Simulation summary

## ordered Al0.5In0.5P0.25As0.5Sb0.25 in #65
DFT-PBE results
remark: doubtful: it includes the strain energy of another functional's geometry
excess enthalpy over a mechanical mixture of Cmmm In4PAs2Sb and Cmmm Al4PAs2Sb: 68.86 meV atom⁻¹